PBEsol ΔSCF on r²SCAN+rVV10 geometries predicts that a C atom (in C4H10AlO; bonded to 3 H and Al) of reacted AlMe2(OiPr) (split into C4H10AlO (on Mo and O) and CH3 (on Mo)) on p(2×1)-O/Mo(110) (0.5 ML, threefold hollow) (coverage 0.89 per nm²) (remark: not checked against measurements; other products may be lower; the hole is probably overscreened in this small cell) has a C 1s CLS (reference: C bonded to 3 H and Al in gas-phase Al(CH3)2(OiPr), work function φ of the adsorbate-free surface added) of -0.15 eV.

r²SCAN+rVV10 gives the etch step (*Si)2(*SiH)Si(NH2) + HF(g) + HF(g) → (*Si)2(*SiH)SiF + HF(g) + NH3(g) (HF replacing NH2, with a second HF as the proton's relay) on Si(100)-(2×1), with one NH2 and one H on each dimer, and every NH2 on the same side of the row (1.18 nm² cell) (remark: the saddle covers only a later part of the step) a ZPE correction to Ea (adsorbed state → TS) of 0.05 eV and a ZPE correction to ETS (referenced to the separated reactants) of 0.20 eV.

LAK on r²SCAN geometries predicts that an O atom (bonded to 1 In and 4 Zn at 1.97 to 2.31 Å) in amorphous In-Ga-Zn-O (In:Ga:Zn = 2:1:3) (defect-free, quenched sample 3) (remark: such values missed their lab check; a learned potential made the glass) has a ¹⁷O QCC (C_Q) of -1.81 MHz.

r²SCAN+rVV10 with HSE06 band edges gives As_i in CdMg3Te4 [P-43m] (an ordered alloy, in the growth that favours it most, with chemical potentials relative to the elements of 0 eV for As) (remark: a lower state may be missing; not checked against measurements) a defect formation energy of the +2 charge state for EF at the valence band edge of 0.86 eV, a defect formation energy of the +1 charge state for EF at the valence band edge of 1.13 eV, a defect formation energy of the 0 charge state for EF at the valence band edge of 2.51 eV, a defect formation energy of the -1 charge state for EF at the valence band edge of 3.96 eV, a defect formation energy of the -2 charge state for EF at the valence band edge of 7.48 eV and a defect formation energy of the -3 charge state for EF at the valence band edge of 10.10 eV.

HSE06 on r²SCAN geometries predicts that an O atom (bonded to 2 In and 1 Ga; 2.98 Å from the defect) at an O vacancy holding one H (charge +1; as H on metal; the missing O was bonded to 1 In and 2 Ga; nearest metals Ga at 1.9 Å, Ga at 1.9 Å, In at 2.4 Å, In at 3.4 Å and Ga at 3.5 Å) in amorphous In-Ga oxide (In:Ga = 1:1) (remark: such values missed their lab check; a learned potential made the glass) has a ¹⁷O QCC (C_Q) of 5.57 MHz.

rev-vdW-DF2 gives the dissociation of adsorbed SiH3Cl into adsorbed SiH3 and Cl on CO-precovered Ni/Si-terminated NiSi(111) (8.6 CO/nm²) (1.16 nm² cell) (remark: the barrier may be too high, as the path starts above the reactants' lowest state; the surface itself rearranges; the layer rearranges into a higher form than its reference, and a lower one may exist) a breaking Si-Cl bond distance at the TS of 2.33 Å, a modulus of the imaginary harmonic frequency of the transition structure on a rigid slab of 233 cm⁻¹, a q_ads(TS), net Bader charge of -0.18 e and a ΔE_ZPE‡ for the forward reaction of -0.03 eV.

r²SCAN on HSE06 geometries gives the Mg_Ga–Fe_Ga center in wurtzite GaN [P63mc] (charge 0, spin 2, about Cs symmetry, nucleus: N with 1 Fe at 1.93 Å and 3 Ga at 1.96 to 1.98 Å, 1.93 Å from the atom with the most spin) (remark: the sign means little, as η is near 1) a quadrupolar coupling constant CQ for nitrogen-14 of -0.66 MHz.

HSE06 ΔSCF on r²SCAN+rVV10 geometries predicts that an O atom (bonded to 2 O) of intact adsorbed O3 on pristine β-Si3N4(10-10) (coverage 0.76 per nm²) (remark: not checked against measurements; a bond of the surface opens; less sure, as electrons probably drifted into a level that the hole pulls down) has an O 1s core-level shift relative to O bonded to 2 O in gas-phase O3 of -7.00 eV.

rev-vdW-DF2 gives subsurface interstitial S under the stepped Rh(211) surface (1.4 S atoms/nm², most stable site up to 2.15 Å deep) (remark: a host atom moved far off its site) a height of S relative to the top atomic plane of the clean surface of -1.17 Å, a distance between S and the closest Rh atom of 2.10 Å and a net Bader charge of S of -0.18 e.

r²SCAN+rVV10 predicts that the etch step (*As)2(*AsCl)InCl → the surface without it + InCl(g) (InCl leaving; once the site has reacted with 1 Cl2) on bare InAs(110) (1.57 nm² cell) (remark: not checked against measurements; other bonds change too) has an energy change of reaction through to fully separated products of 2.52 eV and a product desorption energy of 1.03 eV.

DD-RSH-CAM gives Pd_i in cubic BP (remark: a lower state may be missing; this method missed its lab check on levels) an E_ZPL (electron capture, initial charge +1) of 1.75 eV.

r2SCAN predicts that zinc-doped Hf0.5Zr0.5O2 in the polar Pca2_1 phase, Zn on 3.12% of cation sites with compensating V_O on 1.56% of O sites ((001) film at +2% biaxial strain, one quasi-random Zr16Hf15ZnO63 cell, uniform polarization reversal with the polar and spacer layers swapping roles) (remark: the same calculation in r2SCAN+rVV10 missed its lab check; real films switch at far lower fields) has an intrinsic coercive field for forward switching, from the steepest slope of the energy path of 24.9 MV/cm and an intrinsic Ec from the steepest slope of the path (backward) of 21.7 MV/cm.

HSE06 predicts that a V_O defect in the vicinity of the interface between HfO2 and the Ga-terminated (001) surface of GaAs (1.1 Å into the amorphous HfO2 from interface 2, the lower cation-terminated (001) face of GaAs against HfO2, at a site bonded to 1 Ga + 2 Hf) (remark: one site in one model; the defect moves or rebonds away from this site) has a net spin magnetic moment in charge state +2 of 0.00 Bohr magnetons and a d_min(Ga-Hf) across the vacancy, q = +2 of 3.33 Å.

r²SCAN-D4//ωB97X-D3(BJ) predicts that fragmentation of the vapor-phase NbCl5(py) complex on electron capture into a NbCl5⁻ ion and a pyridine molecule (py: pyridine) (remark: not checked against measurements) has a thermochemical threshold at 0 K of -1.86 eV.

r²SCAN ΔSCF on r²SCAN+rVV10 geometries predicts that an O atom (in CH3O3S, which has no bond to the surface; bonded to S; accepting an H bond from N; one of 3 alike) of reacted MeSO3H (split into CH3O3S (with no bond to the surface) and H (on N)) on TiN(111) with a full NH adlayer extending the nitrogen sublattice (coverage 1.08 per nm²) (remark: its lab check passed, but had no case like this; an idealized termination; other products may be lower; the hole is probably overscreened in this small cell) has an EB(O 1s) (EF = 0, calibrated to one experimental line) of 531.45 eV.

r²SCAN+rVV10 predicts that the reaction O-AlH2(NEtMe2)* + H2O → O-AlH(OH)(NEtMe2)* + H2 (co-reactant's ligand exchange; following O-H* + AlH3(NEtMe2) → O-AlH2(NEtMe2)* + H2; the grafted Al is bonded to one O and one OH of the surface) on hydroxylated α-Al2O3(0001) with 15.3 bridging OH/nm² (1.37 nm² cell) (remark: this method missed its lab check on barriers; other bonds change too) has a transition-state energy relative to the adsorbed state of 0.59 eV, a ΔE‡ measured from the infinitely separated reactants of -0.11 eV and a barrier for the back reaction of the adsorbed products of 1.32 eV.

ωB97X-D3(BJ) gives an intermediate of the gas-phase ligand exchange IrF6 + Ga(CH3)3 → Ir(CH3)F5 + Ga(CH3)2F (quartet, whose only reacting bonds are the old Ir-F and the new Ga-F) a distance between the Ir and F atoms whose bond is broken in the reaction of 1.98 Å, a Mayer bond order of the Ir–F bond broken in the reaction of 0.51, a distance between the Ga and C atoms whose bond is broken in the reaction of 4.16 Å, a Mayer bond order of the Ga–C bond broken in the reaction of 0.02, a r(Ir–C) for the bond made in the reaction of 4.53 Å and an Ir–C Mayer BO (bond made in the reaction) of 0.00.

r²SCAN with semicore states gives an O atom (bonded to 3 Ga at 1.87 to 1.99 Å) in amorphous indium gallium oxide with an atomic In:Ga ratio of 1:5 (defect-free, quenched sample 7) (remark: such values missed their lab check; a learned potential made the glass) a ¹⁷O QCC (C_Q) of 3.30 MHz.

rev-vdW-DF2//r²SCAN+rVV10 predicts that the reaction O-SiH(NMe2)2* + MeOH → O-SiH(NMe2)(OMe)* + HNMe2 (co-reactant's ligand exchange; following O-H* + SiH(NMe2)3 → O-SiH(NMe2)2* + HNMe2; the grafted Si is bonded to one O of the surface) on α-cristobalite SiO2(101) with 4.9 single silanols per nm² (1.63 nm² cell) (remark: not checked against measurements) has a pre-reaction adsorption energy (negative = energetically favorable) of -0.74 eV, an E_rxn (non-interacting reactants to non-interacting products) of -0.36 eV, an overall reaction energy at the most favourable site found (isolated reactants → isolated products) of -0.57 eV, a ΔE (separated reactants → adsorbed products, before desorption) of -0.75 eV and a desorption energy of the gas-phase product of 0.39 eV.

ωB97M-V//ωB97X-D3(BJ) predicts that the gas-phase dissociation V(NtBu)Br3⁺ → VBr3⁺ + NtBu (remark: not checked against measurements; the double hybrid and the other functionals disagree) has a dissociation energy at 0 K of 3.20 eV.

RPBE//r²SCAN+rVV10 gives the reaction HfH3* + F* + H2(g) → HfH4* + HF(g) at a top Hf atom (originally bonded to 6 F) on glassy HfOF2 (1.39 nm² cell) (remark: not checked against measurements; one site of one small amorphous model) a reaction energy for uptake of the ligand of 1.55 eV.

r2SCAN gives the Si_Hf–C_O center in m-HfO2 (on the O site with 4 Hf neighbours at a mean 2.20 Å, net spin 0 μB at charge 0 and 1 μB at charge -1) (remark: it has rearranged away from the named sites; one charge is never the lowest (negative U); a lower electronic state was found; one vibration describes it poorly; from an extrapolated curve; such values missed their lab check) a Huang–Rhys factor S for relaxation in charge state -1 from the geometry of charge state 0 of 73.

HSE06 ΔSCF on r²SCAN+rVV10 geometries gives a surface Ge atom (bonded to 3 Ge, and to Si of the adsorbate; 0.5 Å below the adsorbate-free surface's top heavy atom) beside reacted Si2Cl6 (split into Cl5Si2 (on Ge) and Cl (on Ge)) on bare (100)-oriented germanium surface with asymmetric dimers in a primitive (2×2) pattern (coverage 0.78 per nm²) (remark: its lab check passed, but had no case like this; a 3p hole stands in for the 3d one; other products may be lower) a Ge 3d5/2 BE (vs. E_vac of the adsorbate-free surface, one-point calibration to experiment) of 34.02 eV and an EB(Ge 3d5/2) − EB(substrate Ge 3d5/2) of 0.20 eV.

r²SCAN ΔSCF on HSE06 geometries gives an added Ti atom (bonded to 5 O at 1.74 to 2.08 Å; 2.3 Å into the amorphous In3GaZn2O8 from the interface) at Ti on In's site with added H (charge +2; 1.9 Å into the amorphous In3GaZn2O8 from the interface) in a stack of amorphous Al2O3 on amorphous In3GaZn2O8 (remark: atoms' shifts narrowly missed their lab check; one small model of the interface; a final state kept from drawing electrons into an empty level) a Ti 2p3/2 photoelectron binding energy Eb (from the a-In3GaZn2O8 valence-band top, scale anchored to one experimental line) of 456.62 eV.

HSE06-D3(BJ)//r²SCAN+rVV10 gives the reaction Ga* + 3 F* + 2 NH3(g) → Ga vacancy + GaF(NH2)2(g) + 2 HF(g) at a top Ga atom (originally bonded to 5 F) on GaF3(01-12) at its fivefold site (2.01 nm² cell) (remark: r2SCAN+rVV10 missed its lab check on which materials etch) a net reaction energy per atom removed of 4.86 eV.

r²SCAN+rVV10 + transition-state theory with a kT/h prefactor gives a near-interface Si dangling-bond defect (two Ge neighbors, one O neighbor) in HfO2/SiO2/strained Si0.75Ge0.25(001) (lattice-matched in plane to Si) (0.4 Å into the Si0.75Ge0.25 from interface 4, the lower (001) face of Si0.75Ge0.25 against SiO2, total charge 0, reaction: Si-H + H2S → Si-SH + H2) (remark: one path at one site in one model; the products have a lower arrangement; not checked against measurements) a base-10 logarithm of the reverse rate constant (s⁻¹) including zero-point energy at 125 °C of 0.5 and a base-10 logarithm of the reverse rate constant (s⁻¹) including zero-point energy at 400 °C of 5.8.

PBEsol on r²SCAN+rVV10 geometries gives an unsupported 5-cation-layer ZrO2 (001) slab cleaved from the tetragonal P42/nmc phase (indexed on a 3.6 × 3.6 × 5.2 Å cell, bare) (remark: not checked against measurements; it may have no barrier to the lower form; only metastable) a surface energy σ (mean of both faces) of 1.3 J/m^2, a relative energy with the bulk monoclinic (P21/c) phase set to zero of 513.4 meV per cation and a magnitude of the vacuum-level offset between the two faces of 0.01 eV.

LAK on r²SCAN geometries gives an In atom (bonded to 5 O; 2.74 Å from the defect) at interstitial H (charge +1; as a hydroxyl; nearest metals In at 2.5 Å, Ga at 2.6 Å, Zn at 2.6 Å, In at 2.6 Å and In at 2.7 Å) in amorphous In-Ga-Zn oxide (In:Ga:Zn = 3:1:1) (remark: such values missed their lab check, which had only other elements; a learned potential made the glass) a QCC C_Q for In-115 of 128 MHz.

rev-vdW-DF2 predicts that the reaction HF* → F* + H* on Si-terminated MnP-type RhSi(011) (axes b < a < c) precovered with 10.1 F per nm² (1.58 nm² cell) (remark: this method missed its lab check on clean surfaces' barriers; the layer has a lower arrangement that the search missed; the surface itself rearranges; counts from the reactant's rearranged layer; the top may be too high, as its layer is in a higher form than the reactant's; may include a further rebuilding of the surface; any barrier to entering the layer is left out) has a transition-state energy relative to the gas-phase reactant of 0.11 eV.

B3LYP-D4/C-PCM with no outer waters predicts that the aqueous species Ge(C2H4NO2)2(OH)3⁻ (octahedral, singlet, ligand bound by 2 amine N and 1 carboxyl O; ligand, in any protonation state: glycinate) has a r(Ge–O_carboxyl) of 1.989 Å, a shortest Ge–N(amine) bond length of 2.067 Å, a maximum Ge–N_amine distance of 2.106 Å, a d_min(Ge–OH) of 1.850 Å and a d_max(Ge–OH) of 1.865 Å.

HSE06 gives a near-interface V_O–H defect in the Al2O3/GaN(0001) stack (1.1 Å into the amorphous Al2O3 from interface 2, the N face, (000-1), of GaN against Al2O3) (remark: one site in one model; the defect moves or rebonds away from this site; includes a wider rearrangement of the stack; not checked against measurements) a hydrogen binding energy (positive when bound, relative to the free atom) for a charge-conserving reaction at q = -1 of 2.19 eV.

rev-vdW-DF2//r²SCAN+rVV10 gives a neutral In atom on Si's site in H-terminated Si(001)-(2×1) under −3.0% biaxial strain (2.22 nm² cell) (remark: r2SCAN+rVV10 missed its lab check) a segregation energy from the ninth atomic layer to the top atomic layer (negative if favourable) of -0.58 eV, an E_seg from layer 9 to layer 2, negative if favourable of -0.25 eV, an E(layer 3, between dimer rows) − E(layer 9), negative if favorable of -0.37 eV, a segregation energy from the ninth atomic layer to the third atomic layer (under a dimer row), negative if favorable of 0.02 eV, a segregation energy, ninth to fourth atomic layer between the dimer rows, negative values favorable of -0.25 eV and an E_seg(9→4, under a dimer row), negative if favourable of 0.22 eV.